Simulation summary

## Br5GaK4 (I4), (001) plane strained biaxially by +3%
WC results
volume: 36.2 Å^3/atom